First-principles data

PBEsol run on Pb₆Se₅Te [C2/m] finished: Debye temperature (elastic) = 200.4 K
PBEsol run on TaAsTe [Immm] finished: Debye temperature (elastic) = 295.7 K
PBEsol run on Ag₂ZnF₅ [Cmcm] finished: Debye temperature (elastic) = 198.0 K
PBEsol run on Cs₂LaBiSe₄ [P2/m] finished: Debye temperature (elastic) = 185.2 K
MACE-MPA-0 (machine-learned potential) run on Na₄Li₄HfSnO₈ [P-1] finished: Debye temperature (elastic) = 446.0 K
PBEsol run on AgCo₂NiF₈ [Cmmm] (remark: not the ground state) finished: Debye temperature (elastic) = 336.5 K
PBEsol run on BaCuSbSe3 [P21/m] finished: Debye temperature (elastic) = 227.1 K
PBEsol run on PtAuAg2 [P-6m2] finished: Debye temperature (elastic) = 228.6 K
PBEsol run on Cu2ZnI4 [I-42m] finished: Debye temperature (elastic) = 162.5 K
HISS run on YNiAlGa [Cmc2₁] finished: Debye temperature (elastic) = 417.7 K
HSE06 run on NbB₄ [C2/m] finished: Debye temperature (elastic) = 1018 K
PET-OMAD-S (machine-learned potential) run on ScLuS₃ [Pnma] finished: Debye temperature (elastic) = 305.1 K
SevenNet-l3i5 (machine-learned potential) run on Pt₃SO₃ [R-3c] finished: Debye temperature (elastic) = 211.0 K
BEEF-vdW run on BaMgAsH [P4/nmm] finished: Debye temperature (elastic) = 278.2 K
PBEsol run on Nb3CoBi [P21/m] finished: Debye temperature (elastic) = 301.4 K
MACE-MPA-0 (machine-learned potential) run on hafnium germanate (HfGeO₄) [P4/nbm] finished: Debye temperature (elastic) = 470.6 K
r2SCAN run on ordered Rb₀.₅Na₀.₅Mg₀.₂₅Cd₀.₇₅Bi [Fmm2] finished: Debye temperature (elastic) = 125.8 K
MACE-MPA-0 (machine-learned potential) run on NiPd₃Ti₄ [Cm] (remark: doubtful) finished: Debye temperature (elastic) = 275.6 K
PBEsol run on CaIrInGa₂Al [Pmma] finished: Debye temperature (elastic) = 302.1 K
PBEsol run on Sr₃RuC₄ [C2/m] finished: Debye temperature (elastic) = 295.8 K
WC run on BaSrTiSnO6 [F-43m] finished: Debye temperature (elastic) = 578.8 K
PBEsol run on LaZnIn [C2/m] finished: Debye temperature (elastic) = 254.0 K
PBEsol run on Hf₃MnN [Cmcm] finished: Debye temperature (elastic) = 325.0 K
PET-OMat-S (machine-learned potential) run on MnFe₂Ni₄Ga [Amm2] finished: Debye temperature (elastic) = 437.0 K
PBEsol run on HfTiSi [Pnma] finished: Debye temperature (elastic) = 385.5 K
MACE-MPA-0+D3(BJ) (machine-learned potential) run on Ba₃SrPBr₅ [Imm2] finished: Debye temperature (elastic) = 171.6 K
PBEsol run on Mg₅TiIr₆ [Immm] finished: Debye temperature (elastic) = 351.8 K
r2SCAN run on BaMgIn3 [I-4m2] finished: Debye temperature (elastic) = 236.9 K
PET-OMat-S (machine-learned potential) run on La₂Y₆Ge₃Se₅ [R-3m] finished: Debye temperature (elastic) = 290.8 K
PBEsol run on Pt₆Cu₅Al [Cmmm] finished: Debye temperature (elastic) = 306.9 K
r2SCAN run on B₃AlNAs₂P [Amm2] finished: Debye temperature (elastic) = 752.8 K
MACE-MPA-0 (machine-learned potential) run on Ta₂NbMo₁₃ [P4/mmm] finished: Debye temperature (elastic) = 412.4 K